Calculated properties

Crystal & Space group & Case & Method & Result \\
\hline
ZrNbMo & Imma & W substituting for Mo, 25% W & optB88-vdW & average DOS within approximately ±0.4 eV of the Fermi level 1.053 states/eV per atom \\
tetragonal FeIr$_{2}$Zn & P4/mmm & - & DFT-r2SCAN & average DOS within approximately ±0.4 eV of the Fermi level 0.665 states/eV per atom; maximum local spin moment 2.945 μ_B \\